GLLB-SC gives Mg3F2Br4 (I4/mmm) a mean electron effective mass of 0.44 m_e. optB88-vdW gives a free-standing 2D crystal of S1 Se1 Sn1 (ε = +2.4% along the shortest lattice translation, zero transverse strain) a mean electron effective mass of 0.37 m_e. AM05 gives CdZrO3 (R3c) (+0.5% biaxial strain in the (10-10) plane) a mean electron effective mass of 0.41 m_e. GLLB-SC predicts that a sheet of HgI2 has a mean electron effective mass of 0.50 m_e.